dilithium tungstate-I by r²SCAN0 -> computed band gap E_g 8.02 eV [observed: optical gap 4.1 eV (direct allowed Tauc fit, UV-Vis Kubelka-Munk Tauc plot)]
Ba3Er2P4S16 (space group Pbcn, no. 60), single point on the r2SCAN geometry by G0W0 from r²SCAN (remark: 4f levels left out) -> computed band gap E_g 4.15 eV